First-principles data

Compound	System	Theory	Remark	Isotropic ²⁹Si hyperfine coupling a [MHz]	Axial ²⁹Si hyperfine coupling b (A∥ = a + 2b) [MHz]
diamond cubic Si	substitutional tin paired with hydrogen in an interstitial position, charge 0, spin 1/2, about C3v symmetry, nucleus: Si with 4 Si at 2.35 to 2.36 Å, 3.95 Å from the atom with the most spin, mean of 3 alike	HSE06	this charge is never the stable one; sensitive to the k-mesh; the isotropic part lacks core polarization	-11.1	-3.14